Simulation summary

Compound & Symmetry & Case & Theory & Result \\
\hline
Ca3Zn & Pm-3m & on the lattice of Ca3Mg & PET-OMat-S (machine-learned potential) & lowest optical-branch frequency at the BZ center (negative for an imaginary mode) 34.45 cm-1 \\
ScBaSiF & No. 129 & - & r²SCAN & lowest optical-branch frequency at the BZ center (negative for an imaginary mode) 62.27 cm-1 \\
Sr4GeTeI2 & P2/m & -3% uniaxial strain along [100] & PET-OMAD-S (machine-learned potential) & lowest optical-branch frequency at the BZ center (negative for an imaginary mode) 40.84 cm-1 \\
N$_{2}$Te$_{3}$O$_{2}$ & No. 15 & - & r2SCAN+D3(BJ) & lowest optical-branch frequency at the BZ center (negative for an imaginary mode) 31.08 cm-1 \\
Cu$_{2}$SiS$_{3}$ & No. 36 & biaxial ε$_{∥}$ = +0.75%, (010) plane & PBEsol & lowest optical-branch frequency at the BZ center (negative for an imaginary mode) 68.77 cm-1; mean high-frequency relative permittivity 9.194; n$_{∞}$ (orientational average) 3.032 \\
Zr$_{4}$Ti$_{2}$B$_{3}$C & No. 5 & - & PBEsol & lowest optical-branch frequency at the BZ center (negative for an imaginary mode) 153.2 cm-1 \\
Ag$_{2}$Si & No. 129 & - & PBEsol & lowest optical-branch frequency at the BZ center (negative for an imaginary mode) 43.19 cm-1 \\
InLu$_{7}$O$_{12}$ & No. 6 & - & SevenNet-0 (machine-learned potential) & lowest optical-branch frequency at the BZ center (negative for an imaginary mode) -66.09 cm-1 \\